Simulation summary

formula & space group & theory & V/N [Å³ per atom] \\
\hline
Hg2SSe2Te2Zn3 & Cm, no. 8 & PET-OMat-S (machine-learned potential) & 27.8 \\
SnV5 & Cmmm, no. 65 & PET-OMAD-S (machine-learned potential) & 14.1 \\
Ca2PbBr6 & P-31m & DFT-HSE06 & 34.7 \\
Na2Se4TaV & P-6m2, no. 187 & MACE-MPA-0 (machine-learned potential) & 20.6 \\